{"formula": "NbC", "sg": "P6_3/mmc", "xc": "r²SCAN", "formation enthalpy [eV per atom]": -0.59, "experiment": "NbC (Fm-3m): formation enthalpy = -140.7 kJ/mol (298 K)"}
{"formula": "TaSiC2", "sg": "P3m1", "case": "Al substituting for Si (site 3 of 3), 1 in 9", "xc": "DFT-LDA", "DOS within ~0.4 eV of EF [states/eV per atom]": 0.310}
{"formula": "CoNi3Si4", "sg": "Pm", "case": "neutral Ni vacancy (V_Ni) (site 1 of 3), simulation box of 32 atoms", "xc": "AM05", "DOS within ~0.4 eV of EF [states/eV per atom]": 0.288}
{"formula": "TiWNi4", "sg": "C2/m", "case": "(100)-oriented surface, slab thickness = 3.9 Å", "xc": "GGA-PBE", "work function Φ [eV]": 4.81}
{"formula": "GeSi4", "sg": "Cm", "case": "Al dopant on a Si site (Al_Si) (site 6 of 8), substitution level 1/24", "xc": "r²SCAN", "ΔE_sub [eV]": 0.79}
{"formula": "sinoite (Si2N2O)", "case": "(110)-oriented surface, slab thickness = 9.4 Å", "xc": "PBE+D3(BJ)", "electron affinity [eV]": 3.04}
{"formula": "Bi3SbTe6", "sg": "Cm", "case": "atomically thin sheet, 1 ML", "xc": "PBEsol+D3(BJ)", "electron affinity [eV]": 4.37}
{"formula": "Al3S4", "sg": "Fd-3m", "case": "neutral S vacancy (V_S), simulation box of 56 atoms", "xc": "AM05", "DOS within ~0.4 eV of EF [states/eV per atom]": 0.200}